DFT results

a Si dangling bond (backed by three O) near the interface of SiO2 on Si0.75Ge0.25(110) strained to Si, 4.3 Å into the amorphous SiO2 from interface 2, total charge 0, reaction: Si-H → bare Si + H on a nearby anion | HISS (remark: one path at one site in one model; the same calculation in HSE06 missed its lab check) | ETS − EIS: 4.10 eV